* InSi24As8 (space group P-3m1): DFT (r2SCAN) G 22 GPa, modulus of elasticity in tension 53 GPa
* Ba2 Ge1 (space group Fm$\bar{3}$m): DFT (r2SCAN) G 12 GPa, modulus of elasticity in tension 30 GPa
* Au5 Ge3 La2 (space group Ibam): DFT (r2SCAN) G 28 GPa, modulus of elasticity in tension 76 GPa
* N5 Sc1 Zr4 (space group I4/m): DFT (r2SCAN) G 167 GPa, modulus of elasticity in tension 411 GPa
* TaCoB (space group Pnma): DFT (r2SCAN) G 175 GPa, modulus of elasticity in tension 438 GPa
* Li2 N2 Ti1 (space group Pmma): DFT (r2SCAN) G 65 GPa, modulus of elasticity in tension 163 GPa
* As1 Sc4 Te4 (space group I4/m): DFT (r2SCAN) G 35 GPa, modulus of elasticity in tension 86 GPa
* Ba3 C1 Cs1 F4 N5 (space group P2$_{1}$2$_{1}$2): r2SCAN+rVV10 G 14 GPa, modulus of elasticity in tension 38 GPa
* O11 Zr27 (space group P321): DFT (r2SCAN) G 63 GPa, modulus of elasticity in tension 165 GPa
* V3W2Bi2 (space group I4/mmm): DFT (r2SCAN) G 36 GPa, modulus of elasticity in tension 92 GPa
* Se8 Tb6 Th1 (space group C2/m): DFT (r2SCAN) G 42 GPa, modulus of elasticity in tension 106 GPa
* Cu6 In6 Sr1 (space group Immm): DFT (r2SCAN) G 49 GPa, modulus of elasticity in tension 122 GPa
* As1 Cr4 Te15 V16 (space group Pm): DFT (r2SCAN) G 35 GPa, modulus of elasticity in tension 85 GPa
* Cu2 Hf1 P2 (space group P$\bar{3}$m1): DFT (r2SCAN) G 71 GPa, modulus of elasticity in tension 183 GPa
* Cu1 Li1 N4 P2 (space group C222$_{1}$): DFT (r2SCAN) G 104 GPa, modulus of elasticity in tension 262 GPa
* O2 Ti1 (space group I4/mmm): r2SCAN+U G 21 GPa, modulus of elasticity in tension 59 GPa; vs experiment: O2 Ti1 (phase not stated): Young's modulus 283 GPa (298 K, isotropic average from single-crystal elastic constants); O2 Ti1 (rutile, P42/mnm): shear modulus 112.04 GPa (single crystal, 298 K, Hill average from single-crystal constants, ultrasonic pulse)
* La3Lu3MoSn2 (space group P-62m): DFT (r2SCAN) G 33 GPa, modulus of elasticity in tension 84 GPa
* Hf4 N9 Rb1 Ta2 (space group P$\bar{1}$): DFT (r2SCAN) G 39 GPa, modulus of elasticity in tension 100 GPa
* Co8Ga7Ge5 (space group P1): DFT (r2SCAN) G 56 GPa, modulus of elasticity in tension 148 GPa
* F1 Li1 O9 W3 (space group Cc): DFT (r2SCAN) G 41 GPa, modulus of elasticity in tension 110 GPa
* MgNiO3 (space group R-3): r2SCAN+U G 102 GPa, modulus of elasticity in tension 259 GPa
* Pt9 Rh3 Y4 (space group I4/mmm): DFT (r2SCAN) G 80 GPa, modulus of elasticity in tension 210 GPa
* Nb2WRe5N12 (space group Amm2): DFT (r2SCAN) G 136 GPa, modulus of elasticity in tension 345 GPa
* Ag3 Li6 O44 Ta15 (space group R$\bar{3}$): DFT (r2SCAN) G 43 GPa, modulus of elasticity in tension 120 GPa
* Cs1 N36 Nb5 Si18 W4 (space group P$\bar{6}$): DFT (PBEsol) G 41 GPa, modulus of elasticity in tension 103 GPa
* Cs1 Cu4 P2 (space group R$\bar{3}$m): DFT (r2SCAN) G 28 GPa, modulus of elasticity in tension 75 GPa
* HfIr (space group Cmcm): DFT (r2SCAN) G 76 GPa, modulus of elasticity in tension 204 GPa
* TiSnF6 (space group Fm-3m): DFT (r2SCAN) G 15 GPa, modulus of elasticity in tension 41 GPa
* Rh3Ge2 (space group P-3m1): DFT (r2SCAN) G 69 GPa, modulus of elasticity in tension 184 GPa
* Cs1 Hf6 S32 Sc13 (space group P2/m): r2SCAN+rVV10 G 15 GPa, modulus of elasticity in tension 38 GPa
* I4 Mg1 Pb1 (space group P2/m): r2SCAN+rVV10 G 9 GPa, modulus of elasticity in tension 22 GPa
* BaGeN2 (space group Cmce): r2SCAN+rVV10 G 31 GPa, modulus of elasticity in tension 85 GPa